{"compound": "CsHoS2", "space_group": "R-3m", "method": "HSE06", "remark": "4f levels left out", "theoretical band gap [eV]": 2.95}
{"compound": "BiCdS2Cl", "space_group": "Pnma", "method": "PBE", "density [g/cm³]": 5.62, "energy above competing phases [meV/atom]": 12, "cohesive energy [eV/atom]": 2.82}